Calculated properties

- aqueous conversion of [Bi(C4H3O6)(H2O)3] (roughly octahedral, singlet, ligand bound by 1 alcohol O and 2 carboxyl O, protonated at alcohol O) to [Bi(C4H3O6)(H2O)4] (capped trigonal prismatic, singlet, ligand bound by 1 alcohol O and 2 carboxyl O, protonated at alcohol O), balanced by liquid water; ligand, in any protonation state: L-tartrate: ωB97M-V/SMD//B3LYP-D4 with no outer waters (remark: not checked against measurements) ΔG° at 25 °C 5.8 kJ mol⁻¹
- aqueous conversion of [Ce(H2PO4)3(H2O)6] (tricapped trigonal prismatic, doublet, ligand bound by 3 phosphoryl O, protonated at phosphoryl O ×6) to [Ce(H2PO4)3(H2O)4] (pentagonal bipyramidal, doublet, ligand bound by 3 phosphoryl O, protonated at phosphoryl O ×6), balanced by liquid water; ligand, in any protonation state: phosphate: PBE0-D3(BJ)/SMD//B3LYP-D4 with no outer waters (remark: not checked against measurements) ΔG° at 25 °C 6.6 kJ mol⁻¹
- the aqueous conversion of [Hg(C2H3O2)2(H2O)2] (distorted seesaw, singlet, ligand bound by 2 carboxyl O) to [Hg(C2H3O2)2(H2O)] (T-shaped, singlet, ligand bound by 2 carboxyl O), balanced by liquid water; ligand, in any protonation state: acetate: PBE0-D3(BJ)/SMD//B3LYP-D4 with no outer waters (remark: not checked against measurements) ΔG° at 25 °C -9.6 kJ mol⁻¹
- aqueous conversion of [Co(SO4)(OH)(H2O)4] (octahedral, singlet, ligand bound by 1 sulfuryl O) to [Co(SO4)(OH)(H2O)3] (octahedral, quintet, ligand bound by 2 sulfuryl O), balanced by liquid water; ligand, in any protonation state: sulfate: ωB97M-V/SMD//B3LYP-D4 with no outer waters (remark: not checked against measurements) ΔG° at 25 °C 15.1 kJ mol⁻¹
- the aqueous conversion of [Ce(C9H6NO)(H2O)6]²⁺ (square antiprismatic, doublet, ligand bound by 1 phenolic O and 1 ring N) to [Ce(C9H6NO)(H2O)7]²⁺ (dodecahedral, doublet, ligand bound by 1 phenolic O), balanced by liquid water; ligand, in any protonation state: 8-hydroxyquinolinate: PBE0-D3(BJ)/SMD//B3LYP-D4 with no outer waters (remark: not checked against measurements) ΔG° at 25 °C 17.3 kJ mol⁻¹
- aqueous conversion of [Co(C6H18N4)(H2O)2]²⁺ (octahedral, quartet, ligand bound by 4 amine N) to [Co(C6H18N4)(H2O)]²⁺ (square pyramidal, doublet, ligand bound by 4 amine N), balanced by liquid water; ligand, in any protonation state: triethylenetetramine: ωB97M-V/SMD//B3LYP-D4 with no outer waters (remark: not checked against measurements) ΔG° at 25 °C 20.0 kJ mol⁻¹
- aqueous conversion of [WF3(OH)3]²⁻ (octahedral, triplet) to [WOF3(OH)]²⁻ (square pyramidal, singlet), water in the balanced reaction taken as liquid: r²SCAN-D4/SMD//B3LYP-D4 with no outer waters (remark: not checked against measurements) ΔG° at 25 °C 55.5 kJ mol⁻¹
- aqueous conversion of [V(C5H7O2)(H2O)4]²⁺ (octahedral, triplet, ligand bound by 2 carbonyl O) to [V(C5H7O2)(H2O)5]²⁺ (capped octahedral, triplet, ligand bound by 2 carbonyl O), balanced by liquid water; ligand, in any protonation state: acetylacetonate: LC-ωPBE-D3(BJ)/SMD//B3LYP-D4 with no outer waters (remark: not checked against measurements) ΔG° at 25 °C 40.5 kJ mol⁻¹
- aqueous conversion of [Mn(C2H7O7P2)(H2O)4]⁺ (octahedral, sextet, ligand bound by 2 phosphoryl O, protonated at alcohol O and phosphoryl O ×3) to [Mn(C2H7O7P2)(H2O)5]⁺ (octahedral, sextet, ligand bound by 1 phosphoryl O, protonated at alcohol O and phosphoryl O ×3), balanced by liquid water; ligand, in any protonation state: 1-hydroxyethane-1,1-diphosphonate: ωB97M-V/SMD//B3LYP-D4 with no outer waters (remark: not checked against measurements) ΔG° at 25 °C 13.3 kJ mol⁻¹
- the aqueous conversion of [Ce(C10H12N2O8)(H2O)2] (distorted dodecahedral, singlet, ligand bound by 2 amine N and 4 carboxyl O) to [Ce(C10H12N2O8)(H2O)3] (tricapped trigonal prismatic, singlet, ligand bound by 2 amine N and 4 carboxyl O), balanced by liquid water; ligand, in any protonation state: ethylenediaminetetraacetate: LC-ωPBE-D3(BJ)/SMD//B3LYP-D4 with no outer waters (remark: not checked against measurements) ΔG° at 25 °C 42.8 kJ mol⁻¹
- the aqueous conversion of [WO(C2H3O2)(OH)2(H2O)2] (distorted octahedral, doublet, ligand bound by 1 carboxyl O) to [WO(C2H4O2)(OH)3] (trigonal bipyramidal, doublet, ligand bound by 1 carboxyl O, protonated at carboxyl O), balanced by liquid water; ligand, in any protonation state: acetate: ωB97M-V/SMD//B3LYP-D4 with no outer waters (remark: not checked against measurements) ΔG° at 25 °C 11.7 kJ mol⁻¹
- the aqueous conversion of [Sn(C2H3O2)2(OH)2(H2O)2] (octahedral, singlet, ligand bound by 2 carboxyl O) to [Sn(C2H3O2)2(OH)2] (octahedral, singlet, ligand bound by 4 carboxyl O), balanced by liquid water; ligand, in any protonation state: acetate: ωB97M-V/SMD//B3LYP-D4 with 12 explicit outer waters and a learned potential's vibrations (remark: not checked against measurements; unsure by about 10 kJ/mol) ΔG° at 25 °C 46.0 kJ mol⁻¹
- aqueous conversion of [Ta(C6H12NO3)(OH)2] (distorted octahedral, singlet, ligand bound by 3 alcohol O and 1 amine N) to [Ta(C6H13NO3)(OH)3] (pentagonal bipyramidal, singlet, ligand bound by 2 alcohol O, 1 alcohol OH and 1 amine N, protonated at coordinated alcohol O), balanced by liquid water; ligand, in any protonation state: triethanolamine: LC-ωPBE-D3(BJ)/SMD//B3LYP-D4 with no outer waters (remark: not checked against measurements) ΔG° at 25 °C 31.3 kJ mol⁻¹
- aqueous conversion of [Ce(C2H4O7P2)(H2O)4]⁻ (roughly pentagonal bipyramidal, doublet, ligand bound by 3 phosphoryl O, protonated at alcohol O) to [Ce(C2H5O7P2)(OH)(H2O)4]⁻ (capped octahedral, doublet, ligand bound by 2 phosphoryl O, protonated at alcohol O and phosphoryl O), balanced by liquid water; ligand, in any protonation state: 1-hydroxyethane-1,1-diphosphonate: r²SCAN-D4/SMD//B3LYP-D4 with no outer waters (remark: not checked against measurements; Ce's f orbital was held fixed, which can move it by several kJ/mol) ΔG° at 25 °C 20.0 kJ mol⁻¹
- aqueous conversion of [Ge(C2H3NO2)(OH)3]⁻ (trigonal bipyramidal, singlet, ligand bound by 1 O on N and 1 carbonyl O) to [Ge(C2H4NO2)(OH)4]⁻ (trigonal bipyramidal, singlet, ligand bound by 1 O on N, protonated at amide N), balanced by liquid water; ligand, in any protonation state: acetohydroxamate: r²SCAN-D4/SMD//B3LYP-D4 with no outer waters (remark: not checked against measurements) ΔG° at 25 °C 13.1 kJ mol⁻¹
- the aqueous conversion of [Co(C6H12NO4)(H2O)2]⁺ (octahedral, quartet, ligand bound by 2 alcohol OH, 1 amine N and 1 carboxyl O, protonated at coordinated alcohol O ×2) to [Co(C6H12NO4)(H2O)3]⁺ (octahedral, quartet, ligand bound by 1 alcohol OH, 1 amine N and 1 carboxyl O, protonated at alcohol O and coordinated alcohol O), balanced by liquid water; ligand, in any protonation state: bicinate: ωB97M-V/SMD//B3LYP-D4 with 12 explicit outer waters and a learned potential's vibrations (remark: not checked against measurements; unsure by about 10 kJ/mol) ΔG° at 25 °C 13.0 kJ mol⁻¹
- aqueous conversion of [Hf(HPO4)(H2PO4)(OH)3(H2O)]²⁻ (distorted octahedral, singlet, ligand bound by 2 phosphoryl O, protonated at phosphoryl O ×3) to [Hf(H2PO4)2(OH)4]²⁻ (octahedral, singlet, ligand bound by 2 phosphoryl O, protonated at phosphoryl O ×4), balanced by liquid water; ligand, in any protonation state: phosphate: LC-ωPBE-D3(BJ)/SMD//B3LYP-D4 with no outer waters (remark: not checked against measurements) ΔG° at 25 °C 8.5 kJ mol⁻¹
- aqueous conversion of [Cu(C6H5N3)2(H2O)4]²⁺ (octahedral, doublet, ligand bound by 2 ring N, protonated at ring N ×2) to [Cu(C6H5N3)2(H2O)2]²⁺ (square planar, doublet, ligand bound by 2 ring N, protonated at ring N ×2), balanced by liquid water; ligand, in any protonation state: benzotriazole: ωB97M-V/SMD//B3LYP-D4 with no outer waters (remark: not checked against measurements) ΔG° at 25 °C 17.9 kJ mol⁻¹
- aqueous conversion of [Ce(C4H5NO4)(H2O)6]⁺ (tricapped trigonal prismatic, doublet, ligand bound by 1 amine N and 2 carboxyl O) to [Ce(C4H5NO4)(H2O)5]⁺ (dodecahedral, doublet, ligand bound by 1 amine N and 2 carboxyl O), balanced by liquid water; ligand, in any protonation state: L-aspartate: PBE0-D3(BJ)/SMD//B3LYP-D4 with no outer waters (remark: not checked against measurements) ΔG° at 25 °C -5.6 kJ mol⁻¹
- the aqueous conversion of [Mn(C6H5O2)(H2O)4]⁺ (octahedral, sextet, ligand bound by 1 phenolic O and 1 phenolic OH, protonated at coordinated phenolic O) to [Mn(C6H5O2)(H2O)3]⁺ (trigonal bipyramidal, sextet, ligand bound by 1 phenolic O and 1 phenolic OH, protonated at coordinated phenolic O), balanced by liquid water; ligand, in any protonation state: catecholate: r²SCAN-D4/SMD//B3LYP-D4 with no outer waters (remark: not checked against measurements) ΔG° at 25 °C 17.4 kJ mol⁻¹
- the aqueous conversion of [Ba(H2PO4)(H2O)8]⁺ (capped square antiprismatic, singlet, ligand bound by 1 phosphoryl O, protonated at phosphoryl O ×2) to [Ba(H2PO4)(H2O)7]⁺ (dodecahedral, singlet, ligand bound by 1 phosphoryl OH, protonated at coordinated phosphoryl O and phosphoryl O), balanced by liquid water; ligand, in any protonation state: phosphate: r²SCAN-D4/SMD//B3LYP-D4 with no outer waters (remark: not checked against measurements) ΔG° at 25 °C -7.7 kJ mol⁻¹
- the aqueous conversion of [Hf(HPO4)2(OH)(H2O)2]⁻ (pentagonal bipyramidal, singlet, ligand bound by 4 phosphoryl O, protonated at phosphoryl O ×2) to [Hf(HPO4)(H2PO4)(OH)2(H2O)2]⁻ (pentagonal bipyramidal, singlet, ligand bound by 3 phosphoryl O, protonated at phosphoryl O ×3), balanced by liquid water; ligand, in any protonation state: phosphate: ωB97M-V/SMD//B3LYP-D4 with no outer waters (remark: not checked against measurements) ΔG° at 25 °C 10.3 kJ mol⁻¹
- aqueous conversion of [Cd(C2H4NO2)(OH)(H2O)4] (octahedral, singlet, ligand bound by 1 amine N) to [Cd(C2H4NO2)(OH)(H2O)2] (trigonal bipyramidal, singlet, ligand bound by 1 amine N and 1 carboxyl O), balanced by liquid water; ligand, in any protonation state: glycinate: ωB97M-V/SMD//B3LYP-D4 with no outer waters (remark: not checked against measurements) ΔG° at 25 °C -27.5 kJ mol⁻¹
- aqueous conversion of [RuO(SO4)(H2O)4] (octahedral, triplet, ligand bound by 1 sulfuryl O) to [Ru(SO4)(OH)2(H2O)3] (octahedral, singlet, ligand bound by 1 sulfuryl O), balanced by liquid water; ligand, in any protonation state: sulfate: r²SCAN-D4/SMD//B3LYP-D4 with no outer waters (remark: not checked against measurements) ΔG° at 25 °C 17.7 kJ mol⁻¹
- aqueous conversion of [Bi(C6H6O7)(H2O)5]⁺ (distorted dodecahedral, singlet, ligand bound by 1 alcohol OH and 2 carboxyl O, protonated at carboxyl O and coordinated alcohol O) to [Bi(C6H6O7)(H2O)4]⁺ (pentagonal bipyramidal, singlet, ligand bound by 1 alcohol OH and 2 carboxyl O, protonated at carboxyl O and coordinated alcohol O), balanced by liquid water; ligand, in any protonation state: citrate: r²SCAN-D4/SMD//B3LYP-D4 with no outer waters (remark: not checked against measurements) ΔG° at 25 °C 1.9 kJ mol⁻¹
- aqueous conversion of [Fe(C2H3O2)2(H2O)4] (octahedral, quintet, ligand bound by 2 carboxyl O) to [Fe(C2H3O2)2(H2O)3] (octahedral, quintet, ligand bound by 3 carboxyl O), balanced by liquid water; ligand, in any protonation state: acetate: PBE0-D3(BJ)/SMD//B3LYP-D4 with no outer waters (remark: not checked against measurements) ΔG° at 25 °C -1.4 kJ mol⁻¹
- aqueous conversion of [Cu(C5H7O2)2(H2O)2] (octahedral, doublet, ligand bound by 4 carbonyl O) to [Cu(C5H7O2)2] (square planar, doublet, ligand bound by 4 carbonyl O), balanced by liquid water; ligand, in any protonation state: acetylacetonate: ωB97M-V/SMD//B3LYP-D4 with no outer waters (remark: not checked against measurements) ΔG° at 25 °C -6.0 kJ mol⁻¹
- aqueous conversion of [Fe(C4H14N3)(OH)(H2O)3]³⁺ (octahedral, sextet, ligand bound by 2 amine N, protonated at amine N) to [Fe(C4H15N3)(OH)2(H2O)3]³⁺ (octahedral, sextet, ligand bound by 1 amine N, protonated at amine N ×2), balanced by liquid water; ligand, in any protonation state: diethylenetriamine: PBE0-D3(BJ)/SMD//B3LYP-D4 with no outer waters (remark: not checked against measurements) ΔG° at 25 °C -6.8 kJ mol⁻¹
- aqueous conversion of [V(C2H6O7P2)(H2O)4]⁺ (octahedral, triplet, ligand bound by 2 phosphoryl O, protonated at alcohol O and phosphoryl O ×2) to [V(C2H6O7P2)(H2O)5]⁺ (octahedral, triplet, ligand bound by 1 phosphoryl O, protonated at alcohol O and phosphoryl O ×2), balanced by liquid water; ligand, in any protonation state: 1-hydroxyethane-1,1-diphosphonate: LC-ωPBE-D3(BJ)/SMD//B3LYP-D4 with no outer waters (remark: not checked against measurements) ΔG° at 25 °C 25.7 kJ mol⁻¹
- aqueous conversion of [Zr(C6H5O7)(H2O)5]⁺ (square antiprismatic, singlet, ligand bound by 1 alcohol O and 2 carboxyl O, protonated at carboxyl O) to [Zr(C6H6O7)(OH)(H2O)4]⁺ (pentagonal bipyramidal, singlet, ligand bound by 1 alcohol O and 1 carboxyl O, protonated at carboxyl O ×2), balanced by liquid water; ligand, in any protonation state: citrate: ωB97M-V/SMD//B3LYP-D4 with no outer waters (remark: not checked against measurements) ΔG° at 25 °C 16.9 kJ mol⁻¹
- the aqueous conversion of [Ba(C3H3O4)(H2O)8]⁺ (capped square antiprismatic, singlet, ligand bound by 1 carboxyl O, protonated at carboxyl O) to [Ba(C3H3O4)(H2O)7]⁺ (dodecahedral, singlet, ligand bound by 1 carboxyl O, protonated at carboxyl O), balanced by liquid water; ligand, in any protonation state: malonate: LC-ωPBE-D3(BJ)/SMD//B3LYP-D4 with no outer waters (remark: not checked against measurements) ΔG° at 25 °C -11.3 kJ mol⁻¹
- aqueous conversion of [Ce(C6H4NO2)(H2O)7]²⁺ (capped square antiprismatic, doublet, ligand bound by 1 carboxyl O and 1 ring N) to [Ce(C6H4NO2)(H2O)8]²⁺ (capped square antiprismatic, doublet, ligand bound by 1 carboxyl O), balanced by liquid water; ligand, in any protonation state: picolinate: ωB97M-V/SMD//B3LYP-D4 with 12 explicit outer waters and a learned potential's vibrations (remark: not checked against measurements; unsure by about 10 kJ/mol) ΔG° at 25 °C 5.0 kJ mol⁻¹